Simulation summary

Task: estimate the r2SCAN+SOC result for the (11-20) surface of ZnSiSb2 [R3m] (4.3 Å film) (remark: doubtful: it includes the strain energy of another functional's geometry).
Answer: surface formation energy 0.4 J m-2

Task: estimate the PET-OMat-S (machine-learned potential) result for MnP-type PdSi(100) surface (t_film = 5.6 Å).
Answer: surface formation energy 1.3 J m-2

Task: estimate the r2SCAN meta-GGA result for Cd₂HgS₂Te(11-20) surface [P3m1] (t_film = 6.4 Å).
Answer: surface formation energy 0.3 J m-2

Q: What does r2SCAN meta-GGA give for AuCuSnBi(11-20) surface [P3m1] (t_film = 8.9 Å) (remark: doubtful: it includes the strain energy of another functional's geometry)?
A: The surface formation energy is 0.6 J m-2.

Q: What does optB88-vdW give for AlHfN₂F(11-20) surface [P-6m2] (t_film = 6.6 Å) (remark: doubtful: it includes the strain energy of another functional's geometry)?
A: The surface formation energy is 1.2 J m-2.

Q: What does DFT-LDA give for SnSb(100) surface [P4/mmm] (t_film = 15.5 Å) (remark: doubtful: it includes the strain energy of another functional's geometry)?
A: The surface formation energy is 0.5 J m-2.

Task: estimate the r2SCAN meta-GGA result for L12 CeAl₃(111) surface (t_film = 5.0 Å).
Answer: surface formation energy 1.2 J m-2

Q: What does revPBE give for the (111) surface of L12 Fe3Ni [Pm-3m] (8.1 Å film) (remark: doubtful: it includes the strain energy of another functional's geometry)?
A: The surface formation energy is 1.9 J m-2.

Task: estimate the r2SCAN meta-GGA result for RuO₂(001) surface [P4₂/mnm] (t_film = 7.7 Å) (remark: doubtful: it includes the strain energy of another functional's geometry).
Answer: surface formation energy 2.1 J m-2

Q: What does rev-vdW-DF2 give for FeB-type HfSi(100) surface (t_film = 13.7 Å) (remark: doubtful: it includes the strain energy of another functional's geometry)?
A: The surface formation energy is 2.8 J m-2.

Task: estimate the PET-OMat-S (machine-learned potential) result for LuAuGe(11-20) surface [P6₃mc] (t_film = 6.5 Å).
Answer: surface formation energy 1.2 J m-2

Q: What does DFT (PBEsol) give for the (110) surface of InN [F-43m] (7.1 Å film)?
A: The surface formation energy is 1.5 J m-2.